compound & symmetry & functional & lowest ω_opt(Γ) (< 0 if imaginary) [cm^-1] \\
\hline
Sr2PdGa3 & P-6m2 & DFT-PBEsol & 64.69 \\
GaNbO4 & P2/c & DFT-PBEsol & 134.8 \\